Calculated properties

At the DFT-PBEsol level, Sc5FeSe6 (space group P-31m, trigonal) (remark: not the ground state) shows a mean atomic volume of 19.3 A^3/atom.
According to PET-OMAD-S (machine-learned potential), MgBeGe2P4 (space group I-4, tetragonal) ((110) plane strained biaxially by +2%) has a mean atomic volume of 20.1 A^3/atom.
At the PET-MAD-S 1.6 (machine-learned potential) level, Fr2AgSbBr2Cl4 (space group I4/mmm) shows a mean atomic volume of 32.1 A^3/atom.
At the DFT-HSE06 level, Ru2C (space group Pnnm) shows a mean atomic volume of 11.1 A^3/atom.
According to DFT-r2SCAN, FrAu2CuSe2 (space group C2/m, monoclinic) (-1% axial strain in the [010] direction) has a mean atomic volume of 32.3 A^3/atom.
At the PET-OMAD-S (machine-learned potential) level, Li4SrBi2 (space group R-3m, rhombohedral) shows a mean atomic volume of 23.8 A^3/atom.
At the r2SCAN+rVV10 level, ZrSnSe2Te2 (space group P3m1, trigonal) shows a mean atomic volume of 28.9 A^3/atom.
At the DFT-HSE06 level, La3Zn2Ga (space group Cmmm, orthorhombic) shows a mean atomic volume of 27.1 A^3/atom.